Calculated properties

ordered Sn0.5Si0.5Ge2N4 in Pm was studied in DFT (LDA), where its calculated band gap equals 2.52 eV.
Within revPBE, the (100) surface of Pd2GeSi in Pmn21 (3.5 Å film) is found to have a mean density of states in a window of roughly ±0.2 eV centred on E_F of 0.424 states/eV per atom.
Within r2SCAN+D3(BJ), a neutral Ta vacancy (site 2 of 2) in Ta2TiMoS8 in Pmm2 (24-atom cell, from the pure elements) is found to have a formation energy of 5.91 eV.
A (010) slab of GeN4Si2 in P2_1/m (film thickness 7.4 Å) was studied in HSE06@PBE, where its CBM depth below vacuum equals 4.41 eV.
GeMg3N6Si2 in P31m was studied in DFT (PBEsol) (remark: doubtful), where its static dielectric constant equals 10.2.
In experiments on ZrAl3 (phase not stated), the work function is 3.31 eV (1400 K, approximate). The (100) surface of D023 ZrAl3 in I4/mmm (4.0 Å film) was studied in DFT (PBEsol), where its E_vac − E_F equals 4.02 eV.
Within DFT (PBEsol), HfWO4 in Pc is found to have an E_form of -2.65 eV per atom.
Within DFT (PBEsol), ordered Zr0.75Ti0.25O2 in I-42m is found to have a highest zone-center phonon frequency of the computed cell of 728.3 cm-1.